DFT results

compound  space group  case  method  theoretical widest band gap in the vicinity of the Fermi level [eV]  theoretical gap between the highest occupied and lowest unoccupied levels [eV]  measured
NaLiTa₂O₆  R3  neutral V_Ta defect (site 1 of 2), simulation box of 40 atoms  DFT (PBEsol)  1.071  0.758  -
Ge₃Si₃N₈  Pm  Ce_Si defect (site 2 of 3), sublattice concentration 1/6  B3LYP  3.416  3.416  -
GeSi₂  Cm  -  DFT (PBEsol)  0.407  0.407  -
Mo₄S₄SeTe₃  Pm  -  DFT-LDA  0.717  0.717  -
Zr₃Ge₃N₈  R3  -  HSE06@PBE  3.412  3.412  -
Ga2PAs  Cm  Sn substituting for Ga (site 5 of 6), 8.33% Sn  DFT-LDA  0.753  0.000  undoped GaP0.5As0.5 (alloy, F-43m): band gap = 2.05 eV
Ba₂TiPbO₆  P4mm  -  DFT (PBE)  1.017  1.017  -
zinc-blende CuI  -  neutral Fᵢ defect, simulation box of 32 atoms  GFN1-xTB (tight binding)  2.726  0.000  undoped CuI (zincblende, F-43m): band gap = 3.1 eV